DFT results

[rev-vdW-DF2] *BHF2 → *BHF + *F over Mo(111): boron-fluorine distance in the activated complex (bond being broken) = 1.90 Å, absolute value of the transition-state imaginary frequency, frozen slab = 321 cm-1, net Bader charge of the adsorbate at the transition state = -1.14 e, zero-point vibrational energy correction to the forward reaction barrier = -0.03 eV
[scalar-relativistic CCSD(T)] single gas-phase pair of neutral He and Pt atoms, lowest-energy state found, with respect to the isolated atoms (remark: not checked against measurements; lacks spin-orbit coupling, which matters here): interatomic potential at 2 Å = 0.327 eV, interatomic potential at 2.2 Å = 0.190 eV, interatomic potential at 2.4 Å = 0.108 eV, interatomic potential at 2.6 Å = 0.059 eV
[ωB97X-D3(BJ)] gaseous NbBr5: total dipole moment = 0.01 D
[RPBE ΔSCF on r2SCAN+rVV10 geometries] clean NiAl(110), surface Ni atom (bonded to H, 6 Al and 4 Ni, and to Si of the adsorbate; level with the adsorbate-free surface's top heavy atom; one of 2 alike) beside intact adsorbed SiH4, θ = 1.08 nm⁻² (remark: its lab check passed, but had no case like this; partly dissociated, with a bond stretched by over 18%): Ni 2p3/2 BE (vs. EF, one-point calibration to experiment) = 853.35 eV, Ni 2p3/2 core-level shift with respect to the substrate line = 0.47 eV
[HSE06 on r2SCAN geometries] amorphous 1:1:2 indium-gallium-zinc oxide, H atom (neighbours Zn at 1.67 Å (which has 3 O), In at 1.88 Å (5 O); nearest O at 2.73 and 2.83 Å) at an O vacancy holding one H (charge -1; as H on metal; the missing O was bonded to 3 In and 1 Zn; nearest metals Zn at 1.9 Å, In at 2.2 Å, In at 2.6 Å, In at 3.1 Å and Zn at 3.7 Å) (remark: such values missed their lab check, which had only other elements; a learned potential made the glass; metals trap two of the electrons, and in HSE06 such forms are almost never as stable as charge +1; includes a lasting rearrangement of the glass): NQCC C_Q for ²H = 0.073 MHz, ηQ = 0.22
[PBEsol ΔSCF on r2SCAN+rVV10 geometries] pristine p(2×2)-reconstructed Si(100) with buckled dimers, surface Si atom (bonded to 2 Si, and to Cl and P of the adsorbate; 0.1 Å below the adsorbate-free surface's top heavy atom) beside reacted PCl3 (split into P (on Si) and 3 × Cl (on Si)), θ = 0.85 nm⁻² (remark: its lab check passed, but had no case like this; other products may be lower): Si 2p3/2 core ionization energy (relative to the vacuum level of the surface with no adsorbate, calibrated using one experimental peak) = 105.32 eV, Si 2p3/2 core-level shift with respect to the substrate line = 0.98 eV
[r2SCAN meta-GGA] InGaZnO4 in the amorphous state, O atom (bonded to 2 Ga and 1 Zn; 3.00 Å from the defect) at an O vacancy (charge 0; the missing O was bonded to 1 In, 1 Ga and 2 Zn; nearest metals Ga at 1.5 Å, Zn at 1.7 Å, In at 2.3 Å, Zn at 2.6 Å and Zn at 3.3 Å) (remark: not checked against measurements; a learned potential made the glass; with the core hole its sign may differ): O 1s XPS binding energy shift (initial-state approximation) referenced to the mean of all O sites in the defect-free film = -0.11 eV, O 1s binding energy shift in the initial-state approximation, relative to the same atom without the defect = -0.23 eV
[ωB97X-D3(BJ)] gaseous Al(C5Me5)⁺, doublet, cation of: (pentamethylcyclopentadienyl)aluminium: ZPE correction = 6.119 eV
[r2SCAN+rVV10] Si46N32C26H28 model of a-SiCN:H at 21 at% H, reaction Si-H + H2O → Si-OH + H2 of one molecule with one Si-H bond, at one 1.49 Å bond picked for a low transition state and for a low product, with the attacked Si bonded to 1 H and 3 N, and the leaving H to 1 Si, with the molecule beside it, before it reacts (remark: the glass is a bond-switching model): q_Bader(attacked Si) = 2.97 e, net Bader charge on the departing H = -0.67 e, atoms-in-molecules (AIM) net charge of the molecule's oxygen = -1.26 e, Bader charge of the transferred hydrogen = 0.62 e
[RPBE//rev-vdW-DF2] N(CH3)2 adlayer on Al-terminated RuAl(100), slab cell with a surface area of 1.07 nm² (remark: not checked against measurements): adlayer formation energy per adsorbate at 6.5 nm⁻², from CH4(g), NH3(g) and H2(g) = 3.13 eV
[PBEsol on HSE06 geometries] SiO2 on Si(001) (model 4), Si dangling bond (backed by three Si, a centre of the Pb family) (charge -1; 1.1 Å into the Si from the interface; nearest its centre are Si at 0.0 Å, Si at 2.3 Å and Si at 2.3 Å) in a stack (remark: atoms' shifts narrowly missed their lab check; one small model of the interface): initial-state contribution to the defect-induced O 1s binding-energy shift of an atom 3.5 Å from the defect's center = -0.37 eV, initial-state contribution to the defect-induced O 1s binding-energy shift of an atom 3.6 Å from the defect's center = -0.37 eV, defect-induced Si 2p XPS binding energy shift in the initial-state approximation, averaged over 2 atoms located 3.7 Å from the center of the defect = -0.36 eV, initial-state contribution to the defect-induced O 1s binding-energy shift of an atom 3.8 Å from the defect's center = -0.34 eV, defect-induced Si 2p XPS binding energy shift in the initial-state approximation, averaged over 2 atoms located 3.9 Å from the center of the defect = -0.35 eV, initial-state contribution to the defect-induced O 1s binding-energy shift of an atom 4.0 Å from the defect's center = -0.34 eV
[r2SCAN meta-GGA] molybdenum phosphide [#187], freestanding 1.43-nm-thick (0001)-oriented thin film, 9 atomic layers, Mo-terminated on both sides, T = 300 K, transport along [1-100] (remark: not checked against measurements): ballistic conductance per unit width at E − EF = -0.2 eV = 13.2 G₀/nm, ballistic conductance per unit width at E − EF = -0.1 eV = 11.2 G₀/nm, ballistic conductance per unit width at E − EF = +0.1 eV = 9.24 G₀/nm, ballistic conductance per unit width at E − EF = +0.2 eV = 10.3 G₀/nm